According to r2SCAN, Y2Mg3Au4 (P-3m1) has a D(EF) with spin-orbit interaction of 0.52 per eV per atom.
According to r2SCAN, Ca2CeNbN4 (P2/m) has a ΔEf of -1.41 eV per atom.
At the r2SCAN+rVV10 level, Rb3Sc2HfTe6 (C2/m) shows a theoretical band gap in the presence of spin-orbit coupling of 0.00 eV.
According to r2SCAN, the 121Sb Mössbauer spectrum of AuSb (Cm) has a site-averaged isomer shift δIS (rel. to InSb) of -2.09 mm/s.
According to r2SCAN, ScHf2AgN (P4/mmm) has a principal component of the electric field gradient at the scandium site of -5.43 ×10²¹ V/m², a scandium electric field gradient (EFG) asymmetry parameter of 0.00, a modulus of the scandium nuclear quadrupole coupling e²Qq/h of 28.9 MHz, a highest-frequency Sc NQR line of 6.19 MHz, a principal component of the electric field gradient at the hafnium site of -35.1 ×10²¹ V/m² and a hafnium electric field gradient (EFG) asymmetry parameter of 0.29.
At the r2SCAN level, MgV4Ir5 (P4/mmm) shows a bulk modulus B0 of 233 GPa.
According to r2SCAN+U, Sr2FePdO6 (R-3) has a calculated density of 5.97 g/cm3.
According to r2SCAN+rVV10, C17H16INO2 (P21) has a mean Bader charge on carbon atoms of 0.14 e, a mean Bader charge on hydrogen atoms of 0.08 e, a mean Bader charge on oxygen atoms of -1.20 e, a mean Bader charge on nitrogen atoms of -1.33 e and a mean Bader charge on iodine atoms of 0.09 e.